Calculated properties

Crystal & Functional & Remark & Result \\
\hline
PtSeTe on Mo0.5W0.5Se2 & r²SCAN+rVV10 with HSE06 band edges & - & conduction band discontinuity ΔE_c (positive if higher in PtSeTe) -0.0886 eV \\
vertical PtSTe/SnSe₂ heterostructure of monolayers & r²SCAN+rVV10 with HSE06 band edges & unreliable, as it has next to no gap & conduction band discontinuity ΔE_c (positive if higher in PtSTe) 1.04 eV \\
vertical GeS/HfS₂ heterostructure of monolayers & r²SCAN+rVV10 with HSE06 band edges & - & conduction band discontinuity ΔE_c (positive if higher in GeS) 1.60 eV \\
vertical SnSb₂Te₄/BiBrTe heterostructure of monolayers & r²SCAN+rVV10 with HSE06 band edges & - & conduction band discontinuity ΔE_c (positive if higher in SnSb₂Te₄) 0.0931 eV \\
vertical WTeS/TiNBr heterostructure of monolayers & r²SCAN+rVV10 with HSE06 band edges & - & conduction band discontinuity ΔE_c (positive if higher in WTeS) 0.966 eV \\
ZrSe3 on PbI2 & r²SCAN+rVV10 with HSE06 band edges & - & conduction band discontinuity ΔE_c (positive if higher in ZrSe₃) -0.315 eV \\
vertical PtTe₂/MoSeTe heterostructure of monolayers & r²SCAN+rVV10 with HSE06 band edges & - & conduction band discontinuity ΔE_c (positive if higher in PtTe₂) -0.412 eV \\
vertical WSTe/phosphorene heterostructure of monolayers & r²SCAN+rVV10 with HSE06 band edges & - & conduction band discontinuity ΔE_c (positive if higher in WSTe) 0.785 eV \\
GeH on ZrNBr & r²SCAN+rVV10 with HSE06 band edges & - & conduction band discontinuity ΔE_c (positive if higher in GeH) 1.26 eV \\
vertical CaFI/BiITe heterostructure of monolayers & r²SCAN+rVV10 with HSE06 band edges & - & conduction band discontinuity ΔE_c (positive if higher in CaFI) 2.80 eV \\
vertical ZrSe₂/MoₓW₁₋ₓSe₂ (x = 0.5) heterostructure of monolayers & r²SCAN+rVV10 with HSE06 band edges & - & conduction band discontinuity ΔE_c (positive if higher in ZrSe₂) -1.18 eV \\
vertical GeI₂/MoSe₂ heterostructure of monolayers & r²SCAN+rVV10 with HSE06 band edges & - & conduction band discontinuity ΔE_c (positive if higher in GeI₂) 0.225 eV \\
vertical PtSSe/HfNBr heterostructure of monolayers & r²SCAN+rVV10 with HSE06 band edges & - & conduction band discontinuity ΔE_c (positive if higher in PtSSe) 0.160 eV \\
vertical CF/WTe₂ heterostructure of monolayers & r²SCAN+rVV10 with HSE06 band edges & - & conduction band discontinuity ΔE_c (positive if higher in CF) -0.429 eV \\
WSe2 on ZrNCl & r²SCAN+rVV10 with HSE06 band edges & - & conduction band discontinuity ΔE_c (positive if higher in WSe₂) 1.02 eV \\
vertical MgI₂/WTe₂ heterostructure of monolayers & r²SCAN+rVV10 with HSE06 band edges & - & conduction band discontinuity ΔE_c (positive if higher in MgI₂) 1.04 eV \\
vertical HfSSe/PtS₂ heterostructure of monolayers & r²SCAN+rVV10 with HSE06 band edges & - & conduction band discontinuity ΔE_c (positive if higher in HfSSe) -0.519 eV \\
vertical ZrSSe/HfNI heterostructure of monolayers & r²SCAN+rVV10 with HSE06 band edges & - & conduction band discontinuity ΔE_c (positive if higher in ZrSSe) -1.06 eV \\
vertical MoₓW₁₋ₓTe₂ (x = 0.5)/HfS₂ heterostructure of monolayers & r²SCAN+rVV10 with HSE06 band edges & unreliable, as it has next to no gap & conduction band discontinuity ΔE_c (positive if higher in Mo₀.₅W₀.₅Te₂) 1.13 eV \\
vertical antimonene/SnS₂ heterostructure of monolayers & r²SCAN+rVV10 with HSE06 band edges & unreliable, as it has next to no gap & conduction band discontinuity ΔE_c (positive if higher in antimonene) 1.44 eV \\
YOBr on BiITe & r²SCAN+rVV10 with HSE06 band edges & - & conduction band discontinuity ΔE_c (positive if higher in YOBr) 2.45 eV \\
vertical PtSSe/PdSe₂ heterostructure of monolayers & r²SCAN+rVV10 with HSE06 band edges & - & conduction band discontinuity ΔE_c (positive if higher in PtSSe) -0.176 eV \\
PbO on In2Se3-down & r²SCAN+rVV10 with HSE06 band edges & - & conduction band discontinuity ΔE_c (positive if higher in PbO) 2.07 eV \\
LaOBr on In2Se3-down & r²SCAN+rVV10 with HSE06 band edges & - & conduction band discontinuity ΔE_c (positive if higher in LaOBr) 1.62 eV \\
vertical LaOCl/GeSe heterostructure of monolayers & r²SCAN+rVV10 with HSE06 band edges & - & conduction band discontinuity ΔE_c (positive if higher in LaOCl) 0.990 eV \\
vertical ZrNCl/MoTe₂ heterostructure of monolayers & r²SCAN+rVV10 with HSE06 band edges & - & conduction band discontinuity ΔE_c (positive if higher in ZrNCl) -0.864 eV \\
WSi2N4 on MoSeTe & r²SCAN+rVV10 with HSE06 band edges & - & conduction band discontinuity ΔE_c (positive if higher in WSi₂N₄) 0.383 eV \\
vertical MoₓW₁₋ₓS₂ (x = 0.5)/BiBrTe heterostructure of monolayers & r²SCAN+rVV10 with HSE06 band edges & - & conduction band discontinuity ΔE_c (positive if higher in Mo₀.₅W₀.₅S₂) 0.510 eV \\
ScOBr on GaSe & r²SCAN+rVV10 with HSE06 band edges & - & conduction band discontinuity ΔE_c (positive if higher in ScOBr) 0.0855 eV \\
vertical ZrNI/InSe heterostructure of monolayers & r²SCAN+rVV10 with HSE06 band edges & - & conduction band discontinuity ΔE_c (positive if higher in ZrNI) -0.177 eV \\
vertical MoSTe/Bi₂Te₃ heterostructure of monolayers & r²SCAN+rVV10 with HSE06 band edges & unreliable, as it has next to no gap & conduction band discontinuity ΔE_c (positive if higher in MoSTe) 1.65 eV \\
vertical CdCl₂/HfSe₂ heterostructure of monolayers & r²SCAN+rVV10 with HSE06 band edges & - & conduction band discontinuity ΔE_c (positive if higher in CdCl₂) 1.22 eV \\